Calculated properties

PBEsol predicts that HfVN2 [P-6m2] (remark: without LO-TO splitting) has a highest phonon wavenumber at q = 0 (without LO–TO splitting) of 674 cm^-1.
PBE predicts that a sheet of Sb2Te3 has an ionization energy of 5.02 eV.
PBEsol gives SnSi3C2Ge2 [Pmm2] (+2% biaxial strain in the (001) plane) a DOS near EF (about ±0.2 eV) of 0.224 states/eV per atom, a strain-induced change in total energy of 7.301 meV atom⁻¹ and a mean biaxial stress (tension positive) of 3.417 GPa.
SevenNet-l3i5 (machine-learned potential) predicts that N3 Nb1 Ti1 V1 [Imm2, no. 44] (+3% [100] uniaxial strain, lateral dimensions fixed) has a strain-induced change in total energy of 11.86 meV atom⁻¹ and an axial stress under uniaxial loading (tensile positive) of 12.30 GPa.